Simulation summary

Calculations on the (010) CoGe4Pt2 surface (space group #12) (slab thickness = 8.3 Å) with HSE12 (remark: doubtful: it includes the strain energy of another functional's geometry) yield a surface energy of 1.41 J/m2.
With OFR2, we obtain for Pb8S5Se3 (space group #2) a computed widest gap near the Fermi level of 0.527 eV and a computed gap between filled and empty levels of 0.527 eV.
With EAM (force field), we obtain for Fe2Ni3Pt2 (space group #12) a shear modulus (Hill average) of 46.38 GPa, a Young's modulus (Hill average) of 128.8 GPa, a Poisson's ratio (Hill average) of 0.388, a longitudinal speed of sound in a polycrystal of 4.303 km/s, a transverse speed of sound in a polycrystal of 1.839 km/s and an elastic Debye temperature of 272.4 K.
With PBEsol+DMFT, we obtain for Ir3Ti4V (space group #139) a largest lasting moment of a d shell in the paramagnet of 0.334 μB, a largest instantaneous moment of a d shell of 1.865 μB and a mass enhancement of the quasiparticles of 1.192.
With PET-OMat-S (machine-learned potential), we obtain for Cu2InPt3 (space group #65) a lowest optical phonon at the zone centre (negative if imaginary) of 70.87 cm⁻¹.
With SevenNet-l3i5 (machine-learned potential), we obtain for Se incorporated on the Te sublattice (8-fold site) in Co2Te2Y7 (space group #44) (1 out of 6) a substitution energy of -0.53 eV.
With PET-OMat-S (machine-learned potential), we obtain for Cs2Fe4P3Sb (space group #38) a formation energy of -0.36 eV/atom.
Calculations on a neutral Mg interstitial in Mg2Cd5ZnS8 (space group Cm) (32-atom cell) with GW (G0W0@PBEsol) yield a computed widest gap near the Fermi level of 1.490 eV and a computed gap between filled and empty levels of 1.490 eV.
Calculations on the (11-20) AlCaCu2 surface (space group #166) (slab thickness = 12.6 Å) with r2SCAN+D3(BJ) yield a density of states within about 0.2 eV of the Fermi level of 0.510 states/eV per atom.
With GGA-PBEsol, we obtain for a (110) film of VIr8 (about 11 Å thick ({100} on the underlying cubic axes), with Cu for the outermost Ir) (remark: doubtful) a density of states within about 0.2 eV of the Fermi level of 0.848 states/eV per atom.
Calculations on a neutral Fe-on-Ta antisite defect in Ba2FeO6Ta (space group #225) (pure-element reservoirs, 40-atom supercell) with GGA-PBEsol (remark: not the ground state) yield a formation energy of 6.73 eV.
Calculations on a neutral N-on-P antisite defect in As2Ga4NP (space group #115) (pure-element reservoirs, 32-atom supercell) with r²SCAN yield a formation energy of 1.03 eV.
With r2SCANh, we obtain for Co incorporated on the Rh sublattice in BiMg2O6Rh (space group #146) (1 out of 4) a computed gap between filled and empty levels of 1.356 eV.
With GGA-PBEsol, we obtain for the (11-20) Mo2O3 surface (space group #167) (slab thickness = 9.3 Å) a surface energy of 2.12 J/m2.
With r²SCAN, we obtain for Ca2PdZn7 (space group #115) a lattice constant a of 4.133 Å and a lattice constant c of 10.80 Å.
Calculations on MgCe (space group Pm-3m) with PBEsol+SOC (remark: doubtful) yield a magnetic moment of 0.19 μB/atom.
Calculations on CaCuPd3Zn2 (space group #42) with PET-OMAD-S (machine-learned potential) yield a shear modulus (Hill average) of 33.57 GPa, a Young's modulus (Hill average) of 91.81 GPa, a highest zone-centre vibration of the computed cell of 243.2 cm⁻¹, an energy of mixing from CaCu4Zn2 and CaPd4Zn2 in the I4/mmm structure of -34.91 meV/atom, a Poisson's ratio (Hill average) of 0.367 and a longitudinal speed of sound in a polycrystal of 4.353 km/s.
With GGA-PBEsol, we obtain for In3Sc4Se8Tl (space group #166) an elastic Debye temperature of 252.9 K.
Calculations on vanadium incorporated on the Pd sublattice in AlPd (space group #198) (doped with 6.25% vanadium) with MS0 yield a density of states within about 0.4 eV of the Fermi level of 0.246 states/eV per atom, a spin polarisation near the Fermi level of 7.56 %, a net spin moment of the cell of 2.941 μB and a largest spin moment on one atom of 2.251 μB.
Calculations on a neutral Sb vacancy (site 5 of 6) in a sheet of S4Sb6Te5 (30-site supercell) with GGA-PBEsol yield a height between the outermost atoms of 7.247 Å, a mean outward shift of the defect site's first shell of neighbours of 0.203 Å and a largest shift of a host atom of 0.590 Å.
Calculations on the (010) AgBiSe3Sr surface (space group #11) (slab thickness = 8.4 Å) with PET-MAD-S 1.6 (machine-learned potential) yield a surface energy of 0.49 J/m2.
With r²SCAN, we obtain for the (110) Ag4Sc5Zn surface (space group #123) (slab thickness = 7.2 Å) a work function of 3.65 eV.
With r2SCAN+D3(BJ), we obtain for a sheet of Sn3ZnO4 (space group Amm2) (2 layers) an electron effective mass of 0.72 m_e.
With r²SCAN, we obtain for La4Zn4SiGe3 (space group C2) a formation energy of -0.73 eV/atom.